GAM run on Sn3Si3C8 (R3m, #160), under 6 GPa pressure finished: density of states within about 0.4 eV of the Fermi energy = 0.035 states/eV per atom
r2SCAN meta-GGA run on Ca8Pd6CuAg (Fmm2), -4.5% biaxial strain in the (100) plane, other dimensions held finished: density of states within about 0.4 eV of the Fermi energy = 0.348 states/eV per atom, strain energy E_s = 42.60 meV/atom, ⟨σ_∥⟩ (tension positive) = -6.900 GPa
N12 run on Ir2Pb (Pnma, #62) finished: density of states within about 0.4 eV of the Fermi energy = 0.690 states/eV per atom
SG4 run on La8Sc2Sb2SeS3 (C2/m, #12), using the La8Al2Sb2SeS3 cell parameters finished: density of states within about 0.4 eV of the Fermi energy = 1.237 states/eV per atom
rev-vdW-DF2 run on TaWSSe3 (P-3m1, #164), under 4 GPa pressure finished: density of states within about 0.4 eV of the Fermi energy = 0.340 states/eV per atom
GAM run on VMoB2 (P-1, #2) finished: density of states within about 0.4 eV of the Fermi energy = 0.455 states/eV per atom
DFT (PBEsol) run on MoPt2Al4 (R-3m, #166) finished: density of states within about 0.4 eV of the Fermi energy = 0.658 states/eV per atom, arithmetic mean of the Voigt and Reuss shear moduli = 73.92 GPa, Young's modulus E in the Hill approximation = 193.5 GPa, elastic tensor component C11 = 276.1 GPa, elastic tensor component C12 = 119.0 GPa, elastic tensor component C13 = 114.4 GPa
MS-B86bl run on VHfS4 (I-4, #82), treated as non-magnetic finished: density of states within about 0.4 eV of the Fermi energy = 0.823 states/eV per atom
DFT-LDA run on ZrTi4Te10 (P-3m1, #164) finished: density of states within about 0.4 eV of the Fermi energy = 0.536 states/eV per atom
HSE06 hybrid DFT run on TiMoWO9 (P4mm, #99) finished: density of states within about 0.4 eV of the Fermi energy = 0.147 states/eV per atom, spin polarisation in the vicinity of the Fermi level = -90.62 %, largest local magnetic moment (spin contribution) = 0.672 μB
r2SCAN meta-GGA run on BaSb4O6 (P4/mmm, #123), using the BaV4O6 cell parameters finished: density of states within about 0.4 eV of the Fermi energy = 0.173 states/eV per atom, arithmetic mean of the Voigt and Reuss shear moduli = 105.6 GPa, Young's modulus E in the Hill approximation = 293.9 GPa, elastic tensor component C11 = 709.6 GPa, elastic tensor component C12 = 348.0 GPa, elastic tensor component C13 = 344.4 GPa
HSE06 hybrid DFT run on Sc4AsTeSe3 (P1), P1 order finished: density of states within about 0.4 eV of the Fermi energy = 0.282 states/eV per atom
DFT-LDA run on TaPtSi (Pnma, #62), +1.5% biaxial strain parallel to (001) finished: density of states within about 0.4 eV of the Fermi energy = 0.517 states/eV per atom
AM05 run on PbCdSn2Te4 (Imma) finished: density of states within about 0.4 eV of the Fermi energy = 0.225 states/eV per atom
HSE06 hybrid DFT run on TaWNb2Si4As4 (I4mm, #107) finished: density of states within about 0.4 eV of the Fermi energy = 0.211 states/eV per atom
BEEF-vdW run on Co5Cu2Ag7 (P4/mmm, #123) finished: density of states within about 0.4 eV of the Fermi energy = 0.928 states/eV per atom, spin polarisation in the vicinity of the Fermi level = -71.17 %, largest local magnetic moment (spin contribution) = 1.768 μB